DFT results

At the HISS level, an O vacancy plus 2 H near the a-SiO2/a-InGaZnO4 heterointerface, model 2 (in the amorphous SiO2, 1.8 Å away from interface 2) (remark: one site in one model; not checked against measurements) shows an energy released on binding 2 free H atoms at constant charge +2 of 5.03 eV, an energy released on binding 2 free H atoms at constant charge +1 of 4.01 eV, an energy released on binding 2 free H atoms at constant charge 0 of 4.89 eV and a binding energy against dissociation into 2 free H atoms (positive = bound), at E_F = E_C of amorphous InGaZnO4 of 4.89 eV.